| Formula | Space group | System | Functional | Theoretical band-gap energy [eV] |
|---|---|---|---|---|
| Ta2NiAl3(10-10) surface | P6_3/mmc | 8.8 Å thick layer | LDA | 0.00 |